{"formula": "pristine (1̄11) facet of m-HfO₂", "case": "C atom (bonded to 3 H and Ga; C-Ga 1.96 Å) of intact adsorbed GaMe3, surface coverage 0.76 nm⁻²", "xc": "PBEsol ΔSCF on r2SCAN+rVV10 geometries", "remark": "not checked against measurements", "C 1s core-level shift (CLS) referenced to C with 3 H and one Ga as bonded neighbors in the free TMGa molecule [eV]": -1.22}
{"formula": "amorphous phase of In-Ga-Zn-O with 3:1:2 cation stoichiometry", "case": "O atom (neighbours Zn at 1.92 Å (which has 4 O), Zn at 2.08 Å (4 O), In at 2.17 Å (6 O), In at 2.24 Å (5 O); 1.94 Å from the defect) at an O vacancy (charge +2; the missing O was bonded to 2 In and 1 Zn; nearest metals Zn at 2.0 Å, In at 2.3 Å, In at 2.6 Å, Ga at 3.2 Å and Zn at 3.3 Å)", "xc": "r2SCAN", "remark": "not checked against measurements; a learned potential made the glass; without the cell's charged background, about 0.2 eV higher per unit of positive charge; with the core hole its sign may differ", "ΔE_B(O 1s, initial state) with respect to the pristine-film O average [eV]": 0.63, "O 1s binding energy shift in the initial-state approximation, relative to the same atom without the defect [eV]": 1.37}
{"formula": "low-density non-crystalline InGaZnO₄ (mass density 4.75 g/cm³)", "case": "In atom (bonded to 4 O; to 5 O without the defect; 2.53 Å from the defect) at an O vacancy holding one H (charge +1; as H on metal; the missing O was bonded to 1 In, 1 Ga and 2 Zn; nearest metals Zn at 1.7 Å, Zn at 1.9 Å, Ga at 2.2 Å, In at 2.5 Å and Zn at 3.1 Å)", "xc": "HSE06 on r2SCAN geometries", "remark": "such values missed their lab check, which had only other elements; a learned potential made the glass", "¹¹⁵In quadrupole coupling C_Q (eQV_zz/h) [MHz]": 319}
{"formula": "B adatom defect in free-standing monolayer WSe₂ (2H phase)", "xc": "HSE06", "remark": "the same atoms are lower as another defect; such sites, shapes and spins missed their lab check", "spin magnetic moment per supercell, charge state +1 [μB]": 0.0, "nearest-neighbor distance of the B atom (to Se) in the +1 charge state [Å]": 1.99, "B height above the top atomic layer in charge state +1 [Å]": 0.36, "Bader charge of the B atom in charge state +1 [e]": 0.48, "spin magnetic moment per supercell, charge state 0 [μB]": 1, "nearest-neighbor distance of the B atom (to Se) in the 0 charge state [Å]": 1.97}
{"formula": "single Ir atom on free-standing graphene with a mono-H-terminated divacancy (4 rim atoms, one H each)", "xc": "HSE06+rVV10 on r2SCAN+rVV10 geometries", "remark": "not checked against measurements; leaving the opening costs more; a lower state that displaces an atom of the sheet isn't counted", "through-sheet diffusion barrier from the deepest site [eV]": 1.74}
{"formula": "TiSi₂", "sg": "Fddd", "case": "Ge solute, chemical potentials bounded by the elemental phases or spontaneous vacancy formation, competing compounds not considered", "xc": "r2SCAN", "remark": "this method missed its lab check", "activation energy for Si-vacancy-mediated diffusion at equilibrium under Ti-rich conditions, referenced to the most stable site [eV]": 2.08, "equilibrium activation energy Q for diffusion via Si vacancies in the Si-rich limit, measured from its lowest-energy site [eV]": 2.87}
{"formula": "rutile TiO2 with 1 Si for Ti in 8 formula units", "case": "(101) film clamped to the lattice of MoO2, space group P1, the ideal rutile cell's axes, single domain at 0 K and fixed strain", "xc": "r2SCAN+rVV10 with PBEsol's Born charges and ε∞", "remark": "this method missed its lab check; the cell is polar, so this may be a frozen ferroelectric's response; undoped rutile TiO2 comes out much too soft", "mean static relative permittivity": 86.3, "static ε_r perpendicular to the film surface": 57.2, "zero-frequency relative permittivity along a": 81.0, "static relative permittivity along the b axis": 99.0, "static dielectric constant along c": 79.0}
{"formula": "interstitial H in non-crystalline In-Ga oxide of metal ratio In:Ga = 1:2", "case": "180-atom model no. 4", "xc": "DD-PBE0", "remark": "a learned potential made the glass; the activation energy is too high, to judge by measurements", "macroscopic migration barrier, highest saddle on the easiest long-range path minus deepest-site energy, q = +1 [eV]": 1.61}
{"formula": "substitutional F at the O site in a-InGaZnO with In:Ga:Zn = 2:1:3", "case": "fourfold oxygen site, In–O bonds of 2.15, 2.18, 2.22 and 2.28 Å before substitution, ε_F at the CBM, ½F₂ and ½O₂ as references", "xc": "r2SCAN", "remark": "a learned potential made the glass; not checked against measurements; one site in one model; in a larger cell the conduction band may take its electrons; includes a lasting rearrangement of the glass", "E_form, charge state -1 [eV]": 1.04}
{"formula": "Cu(100) + 3.9 Br/nm² (adsorbed on the bare surface)", "case": "periodic surface cell, 1.01 nm² in area", "xc": "r2SCAN+rVV10", "Q_Bader (mean, before modification) of surface Cu that ends up bonded to 1 added Br [e]": -0.02, "mean Bader charge of surface Cu bonded to 1 added Br, after modification [e]": 0.10, "initial mean bond distance to back-bonded Cu neighbors, intact bonds, for surface Cu that takes up 1 added Br [Å]": 2.499, "mean Cu–Cu back-bond length after modification, intact back bonds of surface Cu bonded to 1 added Br [Å]": 2.509}
{"formula": "iPr-amd adsorbed on Al/Ni-terminated NiAl(110)", "case": "iPr-amd: N,N'-diisopropylacetamidinate", "xc": "rev-vdW-DF2", "remark": "this method missed its lab check", "ΔE_f (vs. CH₄(g), NH₃(g), H₂(g)) [eV]": 5.40}
{"formula": "gaseous TeO2F2", "case": "name: difluorodioxotellurium", "xc": "binary-encounter-Bethe (BEB) theory on Hartree-Fock orbitals with an ωB97M-V threshold", "remark": "not checked against measurements", "σ_max (total electron-impact ionization) [Å²]": 7.32, "electron energy at the ionization cross section maximum [eV]": 107}